DFT (PBEsol) predicts that the (110) surface plane of intermetallic Ce2Ru2Al (Cmce) (10.1-Å-thick slab) (remark: doubtful: the cells may differ in a second way, such as a distortion that only some of them made, so their differences needn't come from the stated change) has an average DOS within approximately ±0.2 eV of the Fermi level of 1.522 states/eV per atom.

DFT (PBEsol) gives V5W4Cr (P4/mmm) an average DOS within approximately ±0.2 eV of the Fermi level of 0.835 states/eV per atom.

optB88-vdW gives the (110) surface of TiNb2Mo (Fm-3m) (9.1 Å film) an average DOS within approximately ±0.2 eV of the Fermi level of 1.436 states/eV per atom.

vdW-DF-C09 predicts that the (11-20) surface plane of vanadium cobalt nickel silicide VCo2NiSi5 (P3m1) (5.6-Å-thick slab) (remark: doubtful: the cells may differ in a second way, such as a distortion that only some of them made, so their differences needn't come from the stated change) has an average DOS within approximately ±0.2 eV of the Fermi level of 0.665 states/eV per atom.

r2SCAN meta-GGA gives the (100) surface of SrPtGa3 (I4mm) (6.5 Å film) (remark: doubtful) an average DOS within approximately ±0.2 eV of the Fermi level of 0.409 states/eV per atom.

r2SCAN meta-GGA predicts that the (110) surface plane of intermetallic CrCo5Al4 (P4/mmm) (8.0-Å-thick slab) has an average DOS within approximately ±0.2 eV of the Fermi level of 0.599 states/eV per atom, a spin polarization near EF of 14.26 % and a maximum spin magnetic moment on a single atom of 2.530 μ_B.

r2SCAN+SOC gives the (100) surface plane of Sc2Ba2Sb2P (I4/mmm) (7.4-Å-thick slab) an average DOS within approximately ±0.2 eV of the Fermi level of 0.609 states/eV per atom.

r2SCAN meta-GGA predicts that the (010) surface plane of hafnium titanium molybdenum nitride Hf2TiMoN2 (Amm2) (14.9-Å-thick slab) has an average DOS within approximately ±0.2 eV of the Fermi level of 0.591 states/eV per atom.

HSE12s gives the (100) surface of Y2Rh2Zn (C2/c) (19.1 Å film) an average DOS within approximately ±0.2 eV of the Fermi level of 0.456 states/eV per atom.

DFT-LDA gives the (001) surface plane of lanthanum aluminum germanide La8Al2Ge (C2/m) (6.7-Å-thick slab) an average DOS within approximately ±0.2 eV of the Fermi level of 1.125 states/eV per atom.

r2SCAN+SOC gives the (10-10) surface plane of Sc2SiTe (R-3m) (6.8-Å-thick slab) an average DOS within approximately ±0.2 eV of the Fermi level of 0.768 states/eV per atom.

DFT (PBEsol) predicts that CaAu2GaAl (I-4m2) has an average DOS within approximately ±0.2 eV of the Fermi level of 0.464 states/eV per atom, a G_VRH of 16.62 GPa, a Young's modulus (Voigt–Reuss–Hill average) of 46.81 GPa, an elastic constant C11 of 85.01 GPa, an elastic constant C12 of 77.78 GPa and an elastic constant C13 of 83.75 GPa.